Calculated properties

formula; case; theory; remark; net N deposition per ALD cycle at 100 °C [atoms/nm²]; net Ta deposition per ALD cycle at 100 °C [atoms/nm²]; net N deposition per ALD cycle at 400 °C [atoms/nm²]; net Ta deposition per ALD cycle at 400 °C [atoms/nm²]
thermal ALD of TaN on N-terminated ε-TaN(10-11) from Ta(N(CH3)2)5, then NH3; doses: 10 Pa for 2 s then 100 Pa for 10 s, with 5 s purges; a mean-field microkinetic model on optB88-vdW//rev-vdW-DF2 (worse than guessing on published processes); "this model missed its lab check; the model lacks some of a nitride's states, so a lack of growth may be false; the model has no sink for the precursor's carbon, so any that stays limits growth; no growth of TaN; that may be false, as this functional puts deposition too far uphill"; 0.043; 0.00; 0.033; 0.022